orthorhombic As1 Au1 K1 Rb1 [Amm2]; MACE-MPA-0 (machine-learned potential); shear modulus (Hill average): 7.61 GPa; Young's modulus (Hill average): 20.36 GPa; energy relative to the P21/m structure: 3.14 meV/atom; Poisson's ratio (Hill average): 0.338; longitudinal speed of sound in a polycrystal: 2.469 km/s; transverse speed of sound in a polycrystal: 1.223 km/s
rhombohedral Al2 Ga5 P3 Sb4 [R3m]; DFT-PBEsol; shear modulus (Hill average): 35.98 GPa; Young's modulus (Hill average): 90.45 GPa; elastic constant C11: 114.8 GPa; elastic constant C12: 37.07 GPa; elastic constant C13: 31.64 GPa; elastic constant C33: 127.9 GPa
tetragonal Cu1 Ge1 S4 Sc1 [I4̄]; PET-OMat-S (machine-learned potential); shear modulus (Hill average): 12.98 GPa; Young's modulus (Hill average): 34.92 GPa; elastic constant C11: 50.36 GPa; elastic constant C12: 25.49 GPa; elastic constant C13: 34.90 GPa; elastic constant C33: 48.33 GPa
monoclinic Ge1 Mg3 O8 Zn3 [C2/m]; MACE-MPA-0 (machine-learned potential); shear modulus (Hill average): 69.42 GPa; Young's modulus (Hill average): 178.2 GPa; highest zone-centre vibration of the computed cell: 555.2 cm⁻¹; energy of mixing from Mg6GeO8 and Zn6GeO8 in the Fm-3m structure: -4.741 meV/atom; Poisson's ratio (Hill average): 0.283; longitudinal speed of sound in a polycrystal: 6.817 km/s
trigonal Cd3 S6 Se2 Zn5 [P3m1]; Stillinger-Weber (force field); shear modulus (Hill average): 35.34 GPa; Young's modulus (Hill average): 92.11 GPa; elastic constant C11: 128.8 GPa; elastic constant C12: 53.46 GPa; elastic constant C13: 51.09 GPa; elastic constant C33: 133.5 GPa
tetragonal Li1 O4 Sb1 Zn1 [I4̄]; PBEsol+U; shear modulus (Hill average): 15.34 GPa; Young's modulus (Hill average): 41.42 GPa; elastic constant C11: 44.84 GPa; elastic constant C12: 39.80 GPa; elastic constant C13: 54.61 GPa
RbAg5 [P6/mmm]; PET-MAD-S 1.6 (machine-learned potential); shear modulus (Hill average): 21.41 GPa; Young's modulus (Hill average): 56.22 GPa; elastic constant C11: 65.72 GPa; elastic constant C12: 30.95 GPa; elastic constant C13: 43.75 GPa; elastic constant C33: 101.7 GPa
tetragonal Li5 P1 Te1 [P4/mmm]; MACE-MPA-0 (machine-learned potential); shear modulus (Hill average): 27.07 GPa; Young's modulus (Hill average): 66.24 GPa; elastic constant C11: 88.94 GPa; elastic constant C12: -1.10 GPa; elastic constant C13: 28.78 GPa; elastic constant C33: 69.79 GPa
tetragonal Cr1 V3 [P4/mmm]; PET-OMat-S (machine-learned potential); shear modulus (Hill average): 17.78 GPa; Young's modulus (Hill average): 51.68 GPa; elastic constant C11: 284.8 GPa; elastic constant C12: 136.9 GPa; elastic constant C13: 137.6 GPa; elastic constant C33: 268.6 GPa
open-framework elemental silicon (Si24); DFT (r2SCAN); shear modulus (Hill average): 52.77 GPa; Young's modulus (Hill average): 131.1 GPa; Poisson's ratio (Hill average): 0.242; Vickers hardness (empirical estimate): 7.969 GPa; longitudinal speed of sound in a polycrystal: 8.489 km/s; vs observed: Si (Fd-3m): shear modulus 66.6 GPa (isotropic aggregate from single-crystal elastic data); Si (cubic, Fd-3m): longitudinal speed of sound 9 km/s; Si (diamond, Fd-3m): Knoop hardness 1150 kgf/mm², or 11.28 GPa (300 K); Si (phase not stated): Young's modulus 165 GPa (melt-infiltrated phase in SiC/SiC composite matrix, nanoindentation), Poisson's ratio 0.22 (single crystal, listed for {111} silicon)
monoclinic Pb3 S1 Se3 Sn1 [Cm]; DFT-PBEsol; shear modulus (Hill average): 29.90 GPa; Young's modulus (Hill average): 75.85 GPa; highest zone-centre vibration of the computed cell: 175.0 cm⁻¹; energy of mixing from Pb3SnS4 and Pb3SnSe4 in the C2/m structure: 3.948 meV/atom; Poisson's ratio (Hill average): 0.268; longitudinal speed of sound in a polycrystal: 3.498 km/s
hexagonal Ge1 Nb1 Ni1 [P6̄2m]; PET-OMat-S (machine-learned potential); shear modulus (Hill average): 61.97 GPa; Young's modulus (Hill average): 166.5 GPa; energy relative to the P4/nmm structure: 34.95 meV/atom; Poisson's ratio (Hill average): 0.343; longitudinal speed of sound in a polycrystal: 5.519 km/s; transverse speed of sound in a polycrystal: 2.696 km/s
tetragonal Ag1 Au1 Mg2 [P4/mmm]; PET-OMAD-S (machine-learned potential); shear modulus (Hill average): 30.33 GPa; Young's modulus (Hill average): 80.38 GPa; energy relative to the Fm-3m structure: 9.61 meV/atom; Poisson's ratio (Hill average): 0.325; longitudinal speed of sound in a polycrystal: 3.727 km/s; transverse speed of sound in a polycrystal: 1.897 km/s
trigonal Pd3 S5 Se1 [P3m1]; rVV10; shear modulus (Hill average): 29.58 GPa; Young's modulus (Hill average): 76.00 GPa; elastic constant C11: 152.4 GPa; elastic constant C12: 54.99 GPa; elastic constant C13: 37.21 GPa; elastic constant C33: 51.76 GPa
orthorhombic C4 Hf1 Ti2 W1 [Pmmm]; PET-OMat-S (machine-learned potential); shear modulus (Hill average): 180.2 GPa; Young's modulus (Hill average): 442.1 GPa; Poisson's ratio (Hill average): 0.227; longitudinal speed of sound in a polycrystal: 7.245 km/s; transverse speed of sound in a polycrystal: 4.306 km/s; elastic Debye temperature: 642.0 K
Sr6SeSTe4 [C2/m]; MACE-MPA-0 (machine-learned potential); shear modulus (Hill average): 22.07 GPa; Young's modulus (Hill average): 54.66 GPa; highest zone-centre vibration of the computed cell: 188.7 cm⁻¹; energy of mixing from Sr3SeTe2 and Sr3STe2 in the P-3m1 structure: 0.949 meV/atom; Poisson's ratio (Hill average): 0.238; longitudinal speed of sound in a polycrystal: 3.764 km/s
tetragonal Nb1 Sb2 Sn2 Zr1 [P4mm]; PET-OMat-S (machine-learned potential); shear modulus (Hill average): 55.97 GPa; Young's modulus (Hill average): 140.2 GPa; elastic constant C11: 141.0 GPa; elastic constant C12: 89.55 GPa; elastic constant C13: 48.87 GPa; elastic constant C33: 191.1 GPa
monoclinic As1 Ge2 Hg2 N3 [C2]; PET-OMat-S (machine-learned potential); shear modulus (Hill average): 29.87 GPa; Young's modulus (Hill average): 74.89 GPa; Poisson's ratio (Hill average): 0.253; longitudinal speed of sound in a polycrystal: 3.370 km/s; transverse speed of sound in a polycrystal: 1.937 km/s; elastic Debye temperature: 247.7 K
cubic Fe2 In1 Sc1 [Fm3̄m]; DFT (r2SCAN) (remark: doubtful); shear modulus (Hill average): 19.48 GPa; Young's modulus (Hill average): 54.81 GPa; elastic constant C11: 104.7 GPa; elastic constant C12: 94.77 GPa; elastic constant C44: 44.03 GPa; Poisson's ratio (Hill average): 0.407
monoclinic In2 K3 Rb1 Sb2 [Pm]; DFT (r2SCAN); shear modulus (Hill average): 9.15 GPa; Young's modulus (Hill average): 22.89 GPa; Poisson's ratio (Hill average): 0.251; longitudinal speed of sound in a polycrystal: 2.715 km/s; transverse speed of sound in a polycrystal: 1.566 km/s
tetragonal Cs2 Te4 Ti1 Zn1 [I4̄2m]; DFT-PBEsol; shear modulus (Hill average): 10.79 GPa; Young's modulus (Hill average): 27.31 GPa; elastic constant C11: 33.21 GPa; elastic constant C12: 11.14 GPa; elastic constant C13: 9.07 GPa
tetragonal Mo1 Pd1 W2 [P4/mmm]; PET-MAD-S 1.6 (machine-learned potential); shear modulus (Hill average): 78.72 GPa; Young's modulus (Hill average): 213.3 GPa; elastic constant C11: 324.9 GPa; elastic constant C12: 237.8 GPa; elastic constant C13: 187.2 GPa; elastic constant C33: 328.8 GPa
rhombohedral Al1 Rh3 Sr2 [R3̄m]; PET-OMat-S (machine-learned potential); shear modulus (Hill average): 35.00 GPa; Young's modulus (Hill average): 92.88 GPa; elastic constant C11: 145.2 GPa; elastic constant C12: 61.45 GPa; elastic constant C13: 57.80 GPa; elastic constant C33: 160.3 GPa
tetragonal Hf2 Rh1 [I4/mcm]; MACE-MPA-0 (machine-learned potential); shear modulus (Hill average): 30.67 GPa; Young's modulus (Hill average): 85.45 GPa; elastic constant C11: 211.0 GPa; elastic constant C12: 153.0 GPa; elastic constant C13: 79.42 GPa; elastic constant C33: 179.5 GPa
monoclinic Cs4 H4 S1 Se2 Te1 [Cm]; SevenNet-0+D3(BJ) (machine-learned potential); shear modulus (Hill average): 4.59 GPa; Young's modulus (Hill average): 11.68 GPa; highest zone-centre vibration of the computed cell: 2783 cm⁻¹; Poisson's ratio (Hill average): 0.273; longitudinal speed of sound in a polycrystal: 2.000 km/s; transverse speed of sound in a polycrystal: 1.118 km/s
IrRh2Pt [I-4m2]; SevenNet-l3i5 (machine-learned potential); shear modulus (Hill average): 99.18 GPa; Young's modulus (Hill average): 267.4 GPa; elastic constant C11: 372.2 GPa; elastic constant C12: 244.4 GPa; elastic constant C13: 256.4 GPa; elastic constant C33: 380.0 GPa
tetragonal Al1 Hf1 Pt5 [P4/mmm]; SevenNet-0 (machine-learned potential); shear modulus (Hill average): 48.57 GPa; Young's modulus (Hill average): 134.7 GPa; elastic constant C11: 261.0 GPa; elastic constant C12: 192.7 GPa; elastic constant C13: 168.9 GPa; elastic constant C33: 213.7 GPa
CaSeO4 [Pmn21]; PET-OMat-S (machine-learned potential); shear modulus (Hill average): 21.77 GPa; Young's modulus (Hill average): 54.74 GPa; Poisson's ratio (Hill average): 0.257; longitudinal speed of sound in a polycrystal: 4.477 km/s; transverse speed of sound in a polycrystal: 2.561 km/s; elastic Debye temperature: 341.5 K
rhombohedral Ag1 Bi1 S1 Te1 [R3m]; DFT (LDA); shear modulus (Hill average): 25.44 GPa; Young's modulus (Hill average): 68.24 GPa; elastic constant C11: 112.9 GPa; elastic constant C12: 53.52 GPa; elastic constant C13: 56.99 GPa; elastic constant C33: 88.54 GPa
tetragonal Co1 Si6 Sr1 [P4/mmm]; PET-OMat-S (machine-learned potential); shear modulus (Hill average): 41.03 GPa; Young's modulus (Hill average): 106.8 GPa; elastic constant C11: 128.6 GPa; elastic constant C12: 57.83 GPa; elastic constant C13: 73.99 GPa; elastic constant C33: 139.8 GPa
trigonal Al4 B1 Ga3 N8 [P3m1]; PET-MAD-S 1.6 (machine-learned potential); shear modulus (Hill average): 79.17 GPa; Young's modulus (Hill average): 210.3 GPa; elastic constant C11: 297.9 GPa; elastic constant C12: 195.6 GPa; elastic constant C13: 107.3 GPa; elastic constant C33: 423.4 GPa
Mg5S3Te2 [Imm2]; PET-MAD-S 1.6 (machine-learned potential); shear modulus (Hill average): 18.33 GPa; Young's modulus (Hill average): 48.66 GPa; highest zone-centre vibration of the computed cell: 369.7 cm⁻¹; Poisson's ratio (Hill average): 0.328; longitudinal speed of sound in a polycrystal: 4.916 km/s; transverse speed of sound in a polycrystal: 2.490 km/s